DFT results

## NiI$_{2}$ adsorbate on NiAl(100), Al-terminated
rev-vdW-DF2 results
d$_{min}$(Ni–Al), adsorbate Ni to surface Al: 2.39 Å
shortest Ni(adsorbate)–Ni(surface) bond length: 2.67 Å
d$_{min}$(I–Al), adsorbate I to surface Al: 2.71 Å
length of the Ni–I bond in the adsorbed state: 2.60 Å

## *CH$_{3}$CH$_{2}$OH → *CH$_{3}$CHOH + *H on C$_{6}$H$_{6}$*-precovered Mo(110), 1.7 C$_{6}$H$_{6}$* nm⁻², A = 1.75 nm²
harmonic transition-state theory on RPBE//rev-vdW-DF2 results
log₁₀(k_−1/s⁻¹), reverse step, per site with θ = 1 for each reacting adsorbate, T = 300 °C: 5.1